Computed values

Crystal  Case  Method  Remark  Energy change on O₂ uptake by the bare film to form peroxide, per oxygen atom added (negative if favored) [eV]
free-standing (100) slab of tetragonal (P42/nmc) ZrO₂ with 8 cation layers  3.6 × 3.6 × 5.2 Å cell setting, surface peroxide formed by adding 1 O per face per 37 Å² cell  PBEsol on r2SCAN+rVV10 geometries  not checked against measurements; it may have no barrier to the lower form; rough, as the bare film leaves this phase; only metastable  0.613